DFT results

We ran phonons alone in r2SCAN, at 300 K on Sc2TiN3 (space group P-3m1) (spin-orbit: if heavy) and found that its phonon-limited resistivity at 300 K in r2SCAN, with any correction for spin-orbit coupling is 22.57 μΩ cm and its mean free path of electrons at 300 K in r2SCAN, with any correction for spin-orbit coupling is 7.3 nm.
We ran phonons alone in r2SCAN, at 300 K on Ag₂MgSr (space group No. 33) (spin-orbit: if heavy) and found that its phonon-limited resistivity at 300 K in r2SCAN, with any correction for spin-orbit coupling is 22.07 μΩ cm and its mean free path of electrons at 300 K in r2SCAN, with any correction for spin-orbit coupling is 8.6 nm.
We ran phonons alone in r2SCAN, at 300 K on GaZn₅Rh₆ (space group No. 12) (spin-orbit: if heavy) and found that its phonon-limited resistivity at 300 K in r2SCAN, with any correction for spin-orbit coupling is 4.51 μΩ cm and its mean free path of electrons at 300 K in r2SCAN, with any correction for spin-orbit coupling is 20.9 nm.
When Cu₄YSi₂ (space group No. 136) (spin-orbit: if heavy) is calculated with phonons alone in r2SCAN, at 300 K, the phonon-limited resistivity at 300 K in r2SCAN, with any correction for spin-orbit coupling is 19.19 μΩ cm and the mean free path of electrons at 300 K in r2SCAN, with any correction for spin-orbit coupling is 9.1 nm.